Formula  Symmetry  Method  Remark  Result
LaNiRhSi2  I-4m2  DFT (r2SCAN)  -  volume per atom 17.0 Å^3/atom
monoclinic TcCs₂Cl₄F₂  C2/m  r2SCAN+rVV10  -  Tc–F nearest-neighbor distance 1.94 angstrom; Tc–Cl nearest-neighbor distance 2.37 angstrom; Cs–F nearest-neighbor distance 2.98 angstrom
monoclinic CrVC  P2₁/c  DFT (r2SCAN)  metallic, and in good metals electrons carry most of the heat  ratio of bulk modulus to shear modulus 1.40; longitudinal wave velocity 7.99 km/s; v_t 4.83 km/s; average sound velocity 5.34 km/s; T_Debye 727 K; minimum lattice thermal conductivity 2.1 W m-1 K-1
monoclinic CuBa₂F₆  C2/m  r2SCAN+U  -  largest magnetic moment from the spin density integrated over an atomic sphere 0.80 μ_B